With SevenNet-l3i5 (machine-learned potential), we obtain for CuSc₂O (R3m) (remark: doubtful: it relaxed to a cell whose proportions differ from the given one's by over 8%) a bulk modulus of 179 GPa.
With DFT-HSE06, we obtain for CsAgHfF₆ (P312) a bulk modulus of 18 GPa.
Calculations on CoInSi (P2₁/m) with DFT-PBEsol yield a bulk modulus of 129 GPa.
With MACE-MPA-0 (machine-learned potential), we obtain for Zn₂La₂CuAgP₄ (Cm) a bulk modulus of 79 GPa.
With MACE-MPA-0 (machine-learned potential), we obtain for Mg₂NbCu₃ (P4/mmm) a bulk modulus of 82 GPa.
With PET-OMAD-S (machine-learned potential), we obtain for Ga₂AlAsSe₃ (Cm) a bulk modulus of 38 GPa.
Calculations on ordered RbBr₀.₂I₀.₈ (I4/mmm) with PET-MAD-S 1.6 (machine-learned potential) yield a bulk modulus of 11 GPa.
With DFT-HSE06, we obtain for Hf₂WSn₃ (R-3m) a bulk modulus of 134 GPa.